Q: What does r2SCAN give for Cs3K2Ti8O18 in Pm?
A: The B_0 is 45 GPa.

Task: estimate the r2SCAN+U result for Ni2TiO4 in Fd-3m.
Answer: B_0 196 GPa

Q: What does r2SCAN give for CsRh3O6 in C2/m, #12?
A: The B_0 is 109 GPa.

Task: estimate the r2SCAN result for Sc2Nb3Si4 in P41212, #92.
Answer: B_0 156 GPa

Task: estimate the r2SCAN+rVV10 result for Cs2LiScAs2 in P-4m2, #115.
Answer: B_0 26 GPa

Task: estimate the r2SCAN result for Ho3Ni6Ge2 in Im-3m.
Answer: B_0 128 GPa

Task: estimate the r2SCAN result for CsPr5Ru9Ir3Si10Sb2 in Pmm2.
Answer: B_0 96 GPa

Task: estimate the r2SCAN+rVV10 result for CsLiGa2Te2Se2 in P21/m, #11.
Answer: B_0 26 GPa

Task: estimate the r2SCAN result for LaNi2GeSb in P4/nmm, #129.
Answer: B_0 113 GPa

Q: What does r2SCAN+rVV10 give for InAlTeO6 in P-31c, #163?
A: The B_0 is 185 GPa.

Q: What does r2SCAN give for In4Se5S in Imm2, #44?
A: The B_0 is 50 GPa.

Q: What does r2SCAN give for Sr(IO3)2 in Pa-3?
A: The B_0 is 15 GPa.

Task: estimate the r2SCAN result for TiFeCo2 in P4/mmm, #123.
Answer: B_0 179 GPa

Task: estimate the r2SCAN result for Na2CuZnAl3Si2 in Imm2, #44.
Answer: B_0 53 GPa

Q: What does r2SCAN give for ScAl19As20 in P-4, #81?
A: The B_0 is 75 GPa.

Q: What does r2SCAN+rVV10 give for RbLa4Sb2AsTe2 in R3m, #160?
A: The B_0 is 44 GPa.

Task: estimate the LDA result for Pd17Se15 in Pm-3m.
Answer: B_0 129 GPa

Q: What does r2SCAN give for Ce8BiTh3O24 in P3m1?
A: The B_0 is 167 GPa.

Task: estimate the r2SCAN result for BaZn3Al2 in Cmcm, #63.
Answer: B_0 57 GPa

Task: estimate the r2SCAN+U result for AgMnF6 in P-1, #2.
Answer: B_0 34 GPa

Q: What does r2SCAN+rVV10 give for K4TeSe in P4/mmm, #123?
A: The B_0 is 17 GPa.

Q: What does r2SCAN+rVV10 give for In8SeS5Cl6 in Cm, #8?
A: The B_0 is 26 GPa.

Q: What does r2SCAN give for Lu2Sc4ReN8 in C2/m, #12?
A: The B_0 is 191 GPa.

Task: estimate the PBEsol result for CoBe4Si in F-43m.
Answer: B_0 159 GPa

Task: estimate the r2SCAN result for Ru3OsP4 in Pm.
Answer: B_0 207 GPa

Task: estimate the r2SCAN result for ScIn3(PO4)4 in P-4m2, #115.
Answer: B_0 164 GPa

Task: estimate the r2SCAN result for zinc-blende lithium fluoride in F-43m, #216.
Answer: B_0 58 GPa
In the lab, LiF (NaCl structure, Fm-3m) shows a bulk modulus of 67.1 GPa (298 K, adiabatic).

Task: estimate the r2SCAN result for CaNiSb in Pnma, #62.
Answer: B_0 77 GPa

Q: What does r2SCAN give for Rh2InSn3 in Fmm2, #42?
A: The B_0 is 121 GPa.

Task: estimate the r2SCAN result for YPd6Sn in Fm-3m, #225.
Answer: B_0 152 GPa

Task: estimate the r2SCAN result for LiSrLa3ZnSb2O12 in Pc, #7.
Answer: B_0 123 GPa

Task: estimate the r2SCAN result for ScInI6 in P-31m, #162.
Answer: B_0 7 GPa